Simulation summary

At the Boltzmann transport in two models of scattering (r2SCAN's bands fitted to HSE06's, with spin-orbit coupling) level, TeZr in P-6m2 shows a two-signed thermoelectric power at T = 600 K of -37 uV/K. At the Boltzmann transport in two models of scattering (r2SCAN's bands fitted to HSE06's, with spin-orbit coupling) level, alpha-GeTe in R3m shows a two-signed thermoelectric power at T = 600 K of 48 uV/K. At the Boltzmann transport in two models of scattering (r2SCAN's bands fitted to HSE06's, without spin-orbit coupling) level, Bi2Te3 in Fddd (temperature: 600, bands: hse06, doping: 19) shows a two-signed thermoelectric power at T = 600 K of -144 uV/K. At the Boltzmann transport in two models of scattering (r2SCAN's bands fitted to HSE06's, with spin-orbit coupling) level, As2Pd5Se8 in C2/c (temperature: 600, bands: hse06, doping: 19) shows a two-signed thermoelectric power at T = 600 K of 220 uV/K. According to Boltzmann transport in two models of scattering (r2SCAN's bands fitted to HSE06's, with spin-orbit coupling), CrSi2 in I4/mmm has a two-signed thermoelectric power at T = 600 K of 0.0 uV/K. According to Boltzmann transport in two models of scattering (r2SCAN's bands fitted to HSE06's, with spin-orbit coupling), MgTe in P-6m2 has a two-signed thermoelectric power at T = 600 K of 0.0 uV/K. According to Boltzmann transport in two models of scattering (r2SCAN's bands fitted to HSE06's, with spin-orbit coupling), Ba3Bi4 in Fdd2 (temperature: 600, bands: hse06, doping: 20) has a two-signed thermoelectric power at T = 600 K of 0.0 uV/K. According to Boltzmann transport in two models of scattering (r2SCAN's bands fitted to HSE06's, with spin-orbit coupling), SiW in P-6m2 has a two-signed thermoelectric power at T = 600 K of 0.0 uV/K.